Computed values

hydroxylated α-cristobalite SiO2(101) (single silanols, 4.9 OH/nm²), band of the bend of CH bonded to two C and Hf (mixed with the C-C stretch of CH bonded to two C and Hf; the highest in wavenumber of 6 such; 4 modes per cell) at the reacting site after the step O-H* + HfCp2Cl2 → O-Hf(C5H5)2Cl* + HCl, simulation cell of 1.6 nm²; rev-vdW-DF2 (remark: not checked against measurements; the product may have lower forms); out-of-plane IR intensity per cell: 3.2 km/mol